Simulation summary

When D022 TiAl$_3$ is calculated with LDA, the V/N is 15 A^3/atom.

We ran RS-DDH on AgAl$_2$S$_3$I (Cm) and found that its computed VBM–CBM gap is 3.4 eV.

We ran r²SCAN on K$_2$CdBr$_2$Cl$_2$ (C2/m) ((001) in-plane biaxial strain of -0.75%) and found that its lowest zone-center optical phonon frequency (negative if imaginary) is 53.31 cm⁻¹.

When Ba2AuCu2 (R-3m) (on the lattice of Ba2RhCu2) is calculated with GGA-PBEsol, the ρ$_0$ × λ (∥ c) is 33.63 10⁻¹⁶ Ω m².

We ran GGA-PBEsol on BaPtF$_6$ (R$\bar{3}$m) and found that its formation energy from the elements is -2.4 eV atom⁻¹.

We ran r²SCAN on Hg$_3$SnSeTe$_3$ (P4/mmm) (constrained to the Pb$_3$SnSeTe$_3$ lattice) and found that its mean nearest-neighbour (NN) spacing is 2.988 Å and its average Hg-site bond length (6 nearest neighbors) is 3.185 Å.

We ran r²SCAN on Y2CuNi (P4/mmm) and found that its V/N is 20 A^3/atom.

When Ti$_2$CrMn$_2$Fe (C2/m) is calculated with r2SCAN+rVV10 (remark: doubtful), the density of states within about 0.2 eV of the Fermi energy is 0.670 states/eV per atom, the spin polarisation of the electronic states near the Fermi level is 10.26 % and the largest atomic spin magnetic moment is 2.519 Bohr magnetons.

We ran GGA-PBEsol on Ge5SSe3Te (R3m) (at 1.5 GPa) (remark: without LO-TO splitting) and found that its highest phonon wavenumber at q = 0 (without LO–TO splitting) is 239 cm⁻¹.

When SiH$_3$Br (Cmc2$_1$) (external pressure of 4 GPa) is calculated with r2SCAN+D3(BJ), the V/N is 14 A^3/atom.

When Si$_5$C (I$\bar{4}$m2) ((001) in-plane biaxial strain of +2.25%) is calculated with HSE (remark: doubtful), the computed lowest direct bandgap is 0.258 eV.

When LiZn$_2$GaSe$_4$ (I$\bar{4}$2m) is calculated with MACE-MPA-0 (machine-learned potential), the incompressibility is 46 GPa.

We ran TM on LuPdCuSn (F$\bar{4}$3m) and found that its V/N is 18 A^3/atom.

We ran GGA-PBEsol on RuPdSi$_2$ (P4/mmm) and found that its Θ$_D$ (elastic) is 374.7 K.

When A15 V$_3$Au ((001) biaxial strain, ε$_∥$ = +2.4%, ε$_⊥$ = 0) is calculated with OFR2, the strain-induced change in total energy is 22.94 meV/atom and the half-trace of the in-plane stress tensor (compression negative) is 10.83 GPa.

When Y$_3$ScC$_2$ (R$\bar{3}$m) is calculated with SCAN (remark: doubtful: it includes the strain energy of another functional's geometry), the E$_{mix}$ (ref. Y$_2$C and Sc$_2$C, both R$\bar{3}$m) is 20.49 meV/atom.